Q: What does rev-vdW-DF2 give for atomic I adsorbed on Ru(0001) precovered with 1.3 cod per nm² (1.59 nm² cell, cod: 1,5-cyclooctadiene)?
A: The total net Bader charge summed over the adsorbate atoms is -0.23 e, the ΔΦ (after minus before adsorption) is -0.04 eV and the harmonic ν_max of the adsorbate is 121 cm^-1.